DFT results

alpha-tantalum hemicarbide, (0001)-plane biaxial strain: +2% by PBEsol -> (0001) out-of-plane strain -1.103 %